Computed values

According to DFT-r2SCAN, Ba₂NbRhSe₆ [P-3m1] has a heat of formation of -1.4 eV atom⁻¹.